1. T-phase (P4mm) BaTiO3 (001) layer between two grounded Ag (001) contacts, 16 cation planes thick, ending in TiO2 below and BaO above, fcc Ag strained to fit the film, abrupt single-domain model, polarized toward the top interface, at the interface that the polarization points away from: r²SCAN+rVV10 (remark: not checked against measurements) surface density of contacts between the film's O and the electrode's Ag 12.7 per nm², minimum distance between O in the film and Ag in the electrode 2.33 Å, average length of interfacial contacts between O atoms of the film and Ag atoms of the electrode 2.33 Å, surface density of contacts between the film's Ti and the electrode's Ag 25.4 per nm², minimum distance between Ti in the film and Ag in the electrode 3.19 Å, average length of interfacial contacts between Ti atoms of the film and Ag atoms of the electrode 3.19 Å